compound & symmetry & method & remark & ΔH$_f$ [eV per atom] \\
\hline
GeK$_2$Mg$_3$P$_4$ & C222 & PBEsol+D3(BJ) & doubtful: it includes the strain energy of another functional's geometry & -0.49 \\
NbS & P-6m2 & DFT-HSE06 & doubtful: it includes the strain energy of another functional's geometry & -1.05 \\